Computed values

Task: estimate the r2SCAN+rVV10 result for tetragonal (P42/nmc) Hf0.5Zr0.5O2 with Ge on 6.25% of the cation sites (clamped to the polar phase's (111) plane at +3% biaxial strain, in its own lowest orientation, one quasi-random Hf15Zr15Ge2O64 cell) (remark: the tetragonal cell is distorted, and is tetragonal only on average).
Answer: mass density ρ 7.923 g/cc and ω_eff of the polar phonons 246 cm-1

Task: estimate the rev-vdW-DF2//r2SCAN+rVV10 result for the reaction MoO2Br2 → MoO2Br* + Br* at a full inhibitor layer of bis(dimethylamino)dimethylsilane (bound by SiMe2(NMe2)2 → SiC4H12N* + C2H6N*; 1.1 per nm²) on bare TiN(100) (1.78 nm² cell) (remark: not checked against measurements).
Answer: energy change of reaction from isolated reactants to adsorbed products -3.58 eV

Q: What does ωB97M-V/C-PCM//B3LYP-D4 give for the aqueous cleavage of the Ge-Si bond of Ge(OSiH3)2(SiH3)-SiH3 (a cluster model of SiGe under its native oxide) by F⁻ (associative attack at 1 molar etchant, with 3 more water molecules included explicitly) (remark: this method missed its lab check; B3LYP-D4 and ωB97M-V disagree, so the saddle may be misplaced; ωB97M-V's barriers for Ge and SiGe are far above those from measured etch rates)?
A: The effective activation Gibbs energy at 25 °C (maximum rise above the lowest preceding minimum, reactants included) is 127.8 kJ/mol and the log10 of the reaction rate per bond in 1/s from the Eyring equation at 25 °C with 1 M etchant is -9.6.

Task: estimate the r2SCAN on r2SCAN+rVV10 geometries result for 2H-MoSe2 (P63/mmc) with Ta on 12.5% of the Mo sites (2.0×10²¹ cm⁻³) (bulk layered crystal, periodic array of neutral dopants, at the undoped r2SCAN+rVV10 lattice, no spin-orbit coupling) (remark: the same calculation in HSE06 missed its lab check).
Answer: m*_opt along c (rigid-band model of the undoped host at the same hole density) 1.53 mₑ and rigid-band basal-plane (⊥ c) hole optical mass of the dopant-free host at the same carrier concentration 0.905 mₑ

Task: estimate the transition-state theory on optB88-vdW//r2SCAN+rVV10 (no better than guessing on published processes) result for the initial uptake of MoO2Cl2 after the inhibitor benzotriazole (100 Pa; a full layer wherever it stays) on Mo(110) (bare) against a-Si3N4 terminated by NH2 at 4.3 per nm² and NH at 4.3 per nm² (precursor supplied at 10 Pa) (remark: r2SCAN+rVV10 missed its lab check on sticking probabilities; first steps on ideal surfaces, not a film's selectivity; one patch of a glass that a learned potential made; the limits are for a further step that takes 1 s or no time; the slab has a lower form; this approach missed its lab check on selectivity; uptake on Mo(110) may be too high; uptake on Si3N4 may be too high).
Answer: lower bound on the uptake rate on Mo(110) relative to that on Si3N4 at 250 °C, as log10 10.8, lower bound on the uptake rate on Mo(110) relative to that on Si3N4 at 400 °C, as log10 9.4, lower bound on the uptake rate on Mo(110) relative to that on Si3N4 at 550 °C, as log10 4.3, upper limit of the log10 uptake-rate ratio Mo(110)/Si3N4 at 250 °C 13.0, upper limit of the log10 uptake-rate ratio Mo(110)/Si3N4 at 400 °C 11.1 and upper limit of the log10 uptake-rate ratio Mo(110)/Si3N4 at 550 °C 9.9

Task: estimate the r2SCAN result for the coincidence interface of Mo(110) with bcc Ta(110) (coincidence lattice with 9:8 surface cells, θ = 19.5°, ε(Ta) = 1.1%, 1.1%) (remark: not checked against measurements; an idealized interface; a lower structure may exist; an atom of the conductor has entered the other material).
Answer: work of separation for cohesive failure in the Mo, leaving its interfacial layer bonded to the other side 6.02 J/m2

Task: estimate the r2SCAN+rVV10 result for a methanol molecule adsorbed on the clean (100) surface of MgO (intact molecule, surface coverage 0.71 nm^-2).
Answer: adsorption energy, defined as E(adsorbate/surface) − E(surface) − E(free adsorbate) -0.73 eV

Task: estimate the ωB97X-D3(BJ) result for the gas-phase oxidative addition Rh(hfac)(CO) + NH3 → RhH(hfac)(NH2)(CO) (hfac: hexafluoroacetylacetonate).
Answer: Hirshfeld charge on Rh in the product 0.44 e

Task: estimate the scalar-relativistic r2SCAN result for the isolated neutral Zn–Te diatomic system (lowest state found, E_int/Vnn, with Vnn the nuclear repulsion energy) (remark: not checked against measurements).
Answer: screening function φ(0.3 Å) 0.127, screening function φ(0.35 Å) 0.0994, screening function φ(0.4 Å) 0.0800, screening function φ(0.45 Å) 0.0639, screening function φ(0.5 Å) 0.0505 and screening function φ(0.6 Å) 0.0332

Task: estimate the HISS result for substitutional indium (In_Al) near the interface in an amorphous Al2O3-on-InGaZnO4 stack, both layers amorphous (5.1 Å deep in the a-Al2O3 layer measured from interface 1, bonded to 5 O) (remark: one site in one model; shallow levels aren't counted).
Answer: stable charge state q for any EF in the a-InGaZnO4 gap 0.00 e

Task: estimate the ωB97M-V/C-PCM//B3LYP-D4 result for H3O⁺-assisted cleavage of the Zr–O bond by HF in water for the ZrF3-OZr(OH)3 cluster model of ZrO2 (microsolvated by 3 additional H2O, c(preassociated etchant) = 1 mol/L, entering ligand first adds to the metal center) (remark: this method missed its lab check; the change with temperature is unreliable; the metal has fewer neighbors than in many solids, so may react far more easily than its film; the metal may hold too few waters; ωB97M-V's barriers on metals are below measured ones; forms with a further bridge, which can be much lower, were left out).
Answer: log10 of the pseudo-first-order Eyring rate constant per bond in s⁻¹ at 80 °C and 1 mol/L preassociated etchant 3.0

Q: What does r2SCAN+rVV10 give for polar orthorhombic (Pca21) ZrO2 with Mg on 3.12% of the cation sites and compensating vacancies on 1.56% of the O sites ((001) film at -2% biaxial strain, one quasi-random Zr31MgO63 cell) (remark: not checked against measurements)?
A: The average clamped static dielectric constant is 23.6, the static dielectric constant perpendicular to the film plane at constant strain is 27.2, the mean high-frequency relative permittivity is 4.99, the κ along the long axis a (static, fixed strain) is 19.8, the low-frequency dielectric constant along [010], clamped cell is 23.8 and the εc at fixed strain (static, polar axis) is 27.2.